Simulation summary

- 3C-SiC, erbium at the carbon position, charge +3, Er relaxed off the site, like an interstitial beside a vacancy, no free-carrier scattering, 1e20 defects/cm³, 300 K, relaxation-time approximation: r2SCAN + T-matrix and Boltzmann transport (remark: this method missed its lab check on dopants that give free carriers; the defect's scattering is probably a little low; may not be converged in the phonon mesh) phonon frequency (below which 50% of the heat is carried) 4.5 THz, phonon mean free path (below which 50% of the heat is carried) 120 nm